Computed values

Co2FePd2 (space group I4mm, no. 107); PET-OMat-S (machine-learned potential) (remark: without LO-TO splitting); highest zone-center phonon frequency: 238 cm⁻¹
FeNi2Ta (space group P4/mmm, no. 123); DFT-HSE06 (remark: doubtful: the cell isn't fully relaxed; without LO-TO splitting); highest zone-center phonon frequency: 276 cm⁻¹
Co3Ni4 (space group I4/mmm); MEAM (force field) (remark: without LO-TO splitting); highest zone-center phonon frequency: 308 cm⁻¹
Au3CdMn (space group P21/m, no. 11); SevenNet-0 (machine-learned potential) (remark: without LO-TO splitting); highest zone-center phonon frequency: 148 cm⁻¹
Mn2Hg3Se2Te3 (space group C2/m); PET-OMat-S (machine-learned potential) (remark: without LO-TO splitting); highest zone-center phonon frequency: 249 cm⁻¹
CGa2S (space group P-4m2, no. 115); DFT-PBEsol (remark: without LO-TO splitting); highest zone-center phonon frequency: 642 cm⁻¹
HfMg3Rh8 (space group P3m1, no. 156); MACE-MPA-0 (machine-learned potential) (remark: without LO-TO splitting); highest zone-center phonon frequency: 284 cm⁻¹
Br4In2Sn (space group C2/m, no. 12); DFT-PBEsol (remark: without LO-TO splitting); highest zone-center phonon frequency: 127 cm⁻¹
Ba3N3V (space group Cmcm, no. 63); PET-OMat-S (machine-learned potential) (remark: without LO-TO splitting); highest zone-center phonon frequency: 708 cm⁻¹
CaSF (space group C2/m); DFT-r2SCAN (remark: without LO-TO splitting); highest zone-center phonon frequency: 544 cm⁻¹
Zr6VCrMn8 (space group I4/mmm); DFT-PBEsol (remark: doubtful; without LO-TO splitting); highest zone-center phonon frequency: 296 cm⁻¹
C8H10N2O3 (space group Cc), at 4 GPa; PET-OMat-S+D3(BJ) (machine-learned potential) (remark: without LO-TO splitting); highest zone-center phonon frequency: 3267 cm⁻¹
C26H17F2NO4 (space group P-1, no. 2), at 6 GPa; rVV10 (remark: without LO-TO splitting); highest zone-center phonon frequency: 3257 cm⁻¹
ordered ZnSnP1.5Sb0.5 (space group C2, no. 5); MACE-MPA-0 (machine-learned potential) (remark: without LO-TO splitting); highest zone-center phonon frequency: 313 cm⁻¹
LaCuGe (space group P-6m2), +1.5% biaxial strain in the (0001) plane, other dimensions held; DFT-r2SCAN (remark: without LO-TO splitting); highest zone-center phonon frequency: 196 cm⁻¹
AgPtRu6 (space group P4/mmm, no. 123); SevenNet-0 (machine-learned potential) (remark: without LO-TO splitting); highest zone-center phonon frequency: 209 cm⁻¹
MgNdNi2P2 (space group P-3m1, no. 164); DFT-r2SCAN (remark: doubtful: it relaxed to a cell whose proportions differ from the given one's by over 8%; without LO-TO splitting); highest zone-center phonon frequency: 353 cm⁻¹
Fe2Ni4PdPt (space group Pmm2, no. 25); MACE-MPA-0 (machine-learned potential) (remark: without LO-TO splitting); highest zone-center phonon frequency: 247 cm⁻¹
MoP2Ti (space group P63/mmc, no. 194); DFT-PBEsol (remark: without LO-TO splitting); highest zone-center phonon frequency: 423 cm⁻¹
CHfN4V4 (space group R3m, no. 160); MACE-MPA-0 (machine-learned potential) (remark: without LO-TO splitting); highest zone-center phonon frequency: 547 cm⁻¹
CaBi2SiO6 (space group R3); SevenNet-l3i5 (machine-learned potential) (remark: without LO-TO splitting); highest zone-center phonon frequency: 680 cm⁻¹
K2TaNbO6 (space group Cm), +2% uniaxial strain along [001]; DFT-r2SCAN (remark: without LO-TO splitting); highest zone-center phonon frequency: 842 cm⁻¹
Cu2SbSn (space group Cmmm); PET-OMat-S (machine-learned potential) (remark: doubtful: it relaxed to a cell whose proportions differ from the given one's by over 8%; without LO-TO splitting); highest zone-center phonon frequency: 140 cm⁻¹
CoMoW (space group P3m1, no. 156); MACE-MPA-0 (machine-learned potential) (remark: without LO-TO splitting); highest zone-center phonon frequency: 203 cm⁻¹